Crystal	Space group	Method	ΔE_f [eV per atom]
intermetallic ZrTi2Ga	Cmcm, #63	r²SCAN	-0.37
intermetallic Rb2PdCd6	C2/m, #12	r²SCAN	-0.11
TlAlF6	R-3	r2SCAN+rVV10	-2.95
KB2F7	R-3, #148	r²SCAN	-3.11
rubidium zirconium bromide (Rb2ZrBr6)	Fm-3m, #225	r2SCAN+rVV10	-1.86
PrZrGe	I4/mmm	r²SCAN	-0.75
barium zirconium tin oxide (Ba2ZrSnO6)	Fm-3m, #225	r²SCAN	-3.06
yttrium niobium nitride (YNbN2)	R-3m, #166	PBE	-1.36
BaIn2Te4	P4/nbm	r2SCAN+rVV10	-0.96
Rb26Si6O25	P3, #143	r²SCAN	-2.06
tungsten boride (W3B2)	Cmmm, #65	r²SCAN	-0.28
ruthenium iridium boride (Ru5Ir3B4)	P-6m2, #187	r²SCAN	-0.20
monoclinic GaAlO3	C2/m, #12	r2SCAN+rVV10	-2.75
CrOBr	Pmmn, #59	r2SCAN+rVV10	-1.80
Ca2Pd3Ge	R-3m	r²SCAN	-0.81
intermetallic HfZr	Pmma, #51	r2SCAN+rVV10	0.01
O3-LiCrO2	-	r2SCAN+U	-2.41
α-NaCoO2	-	r2SCAN+rVV10	-1.63
InSbO4	I41md, #109	r²SCAN	-1.68
TmPtP	P-6m2	r²SCAN	-1.50
Pt2GeSb	Pmmn, #59	r²SCAN	-0.42
ScSbTe	Cmcm, #63	PBE	-0.74
Hf2N2Po	P-3m1, #164	PBEsol	-1.39
pyrochlore Lu2Ge2O7	Fd-3m, #227	LDA	-2.97